{"formula": "AlPO4", "sg": "P21", "xc": "r2SCAN", "mean Bader basin volume (Al) [Å³]": 3.5, "mean Bader basin volume (P) [Å³]": 2.7, "mean Bader basin volume (O) [Å³]": 19.2}
{"formula": "Y4AlGe8", "sg": "Pmm2", "xc": "r2SCAN", "states at the Fermi level per eV per atom of its element (Y 4d)": 0.37, "states at the Fermi level per eV per atom of its element (Al 3p)": 0.091, "states at the Fermi level per eV per atom of its element (Ge 4s)": 0.029, "states at the Fermi level per eV per atom of its element (Ge 4p)": 0.19}
{"formula": "CaYbZn₄", "sg": "Imm2", "xc": "r2SCAN", "width of hyperbolic range [eV]": 0.00, "mean interband ε2 from 800 to 2500 nm": 48}
{"formula": "BrCu₆O₈Tl", "sg": "Fm3̄m", "xc": "r2SCAN", "interband ε2 (0.5 eV)": 17, "interband ε2 (0.75 eV)": 7.9, "interband ε2 (1 eV)": 5.2, "interband ε2 (1.25 eV)": 4.0, "interband ε2 (1.5 eV)": 7.5, "interband ε2 (2 eV)": 6.3}
{"formula": "Ba4Te3S", "sg": "Pmmm", "xc": "r²SCAN+rVV10", "nearest neighbours (Ba–S) [Å]": 3.29, "nearest neighbours (Ba–Te) [Å]": 3.41}
{"formula": "As₂ErNi₄", "sg": "P4₂/mnm", "xc": "r2SCAN", "electrons per atom (filled shells, Er 5d)": 2.4, "electrons per atom (filled shells, Ni 3d)": 8.9, "band centre from the Fermi level (filled shells, Ni 3d) [eV]": -2.00, "electrons per atom (filled shells, As 4s)": 1.5, "band centre from the Fermi level (filled shells, As 4s) [eV]": -12.58, "electrons per atom (filled shells, As 4p)": 3.8}
{"formula": "Ca3Si2O6(OH)2·2H2O", "sg": "Cc", "xc": "r2SCAN", "elastic constant (C11) [GPa]": 130, "elastic constant (C12) [GPa]": 40.8, "elastic constant (C13) [GPa]": 55.3, "elastic constant (C22) [GPa]": 126, "elastic constant (C23) [GPa]": 47.2, "elastic constant (C33) [GPa]": 152}
{"formula": "Mg2Ru5GaP2", "sg": "P4/mbm", "xc": "r2SCAN", "bulk modulus [GPa]": 190}
{"formula": "F₆PdSb", "sg": "Fm3̄m", "xc": "r2SCAN", "Curie temperature [K]": 419, "mean field temperature [K]": 518, "Curie Weiss temperature [K]": 518, "magnon bandwidth [meV]": 339}
{"formula": "Ag₂Ge₃Te₄", "sg": "C2/m", "xc": "r²SCAN+rVV10 shifted to the HSE06 gap", "refractive index at 589 nm (along b)": 4.72, "refractive index at 589 nm (at 14° from a)": 5.02, "refractive index at 589 nm (at 23° from c)": 4.84}
{"formula": "Mg₆Sn₂Sr", "sg": "P4/mmm", "xc": "r2SCAN", "remark": "metallic, and in good metals electrons carry most of the heat", "bulk over shear modulus": 1.62, "longitudinal sound speed [km/s]": 4.69, "transverse sound speed [km/s]": 2.73, "mean sound speed [km/s]": 3.03, "Debye temperature [K]": 305, "minimum lattice thermal conductivity [W/(m K)]": 0.65}
{"formula": "langasite", "sg": "P3", "xc": "HSE06", "computed least direct gap [eV]": 5.54, "computed band gap with spin-orbit coupling [eV]": 5.54}
{"formula": "Co₃MnNa₃O₈", "sg": "R3̄m", "xc": "r²SCAN+U", "net moment [μB per atom]": 0.00}
{"formula": "CuScSe₂", "sg": "Pnma", "xc": "r2SCAN", "nearest neighbours (Cu–Se) [Å]": 2.38, "nearest neighbours (Sc–Se) [Å]": 2.63}
{"formula": "C10H16B2N2O2", "sg": "C2/c", "xc": "r²SCAN + spin-orbit coupling", "valence spin splitting [meV]": 0.00, "valence spin splitting coefficient α [eV Å]": 0.00, "conduction spin splitting [meV]": 0.00, "conduction spin splitting coefficient α [eV Å]": 0.00}
{"formula": "SnVSe2", "sg": "P-6m2", "case": "119Sn Mössbauer spectrum", "xc": "r2SCAN", "isomer shift against CaSnO3 or SnO2 (Sn) [mm/s]": 3.10, "quadrupole splitting (Sn) [mm/s]": -1.06, "field gradient Vzz (Sn) [×10²¹ V/m²]": 12.8, "field gradient's asymmetry (Sn)": 0.09}